Computed values

r2SCAN+rVV10 run on bare Cu(111) surface, reaction AlEt3 → C6H14Al* + H* (by C-H scission; AlEt3 = triethylaluminium) at a full inhibitor layer of aniline (bound by aniline → C6H6N* + ½ H2; 5.4 per nm²), less one molecule per cell,, cell footprint 1.48 nm² finished: Bader atomic charge of the Cu atom taking part in the reaction, at the transition state = 0.12 e, Bader atomic charge of the C atom taking part in the reaction, at the transition state = -0.10 e, Bader atomic charge of the H atom taking part in the reaction, at the transition state = -0.28 e